Calculated properties

| Compound | System | Functional | Length of the shortest bond between La and a carboxyl O of the ligand [Å] | Length of the longest lanthanum–carboxyl oxygen bond [Å] | d(La–OH) [Å] | Minimum La–O(H2O) bond distance [Å] | Longest La–OH2 bond length [Å] |
|---|---|---|---|---|---|---|---|
| [La(C₆H₅O₇)(OH)(H₂O)₅]− in water | square antiprismatic, singlet, ligand bound by 2 carboxyl O, protonated at alcohol O; ligand, in any protonation state: citrate | B3LYP-D4/C-PCM with no outer waters | 2.554 | 2.559 | 2.427 | 2.613 | 2.796 |